Simulation summary

1. Hf₂Na₅F₁₃ (C2/m, monoclinic): hybrid DFT (HSE06) computed least direct gap 9.04 eV